Crystal	Space group	Theory	Resistivity ρ at 300 K [uOhm cm]	lab value
RhZn2In	I-4m2	r2SCAN	25.0	-
hexagonal close-packed lutecium	-	r2SCAN	50.5	resistivity = 58.2 μΩ cm (hcp, 298 K)
RuAgZn2	Fm-3m	r2SCAN	5.3	-
Y3Ir2Cu	P4/mmm	r2SCAN	14.6	-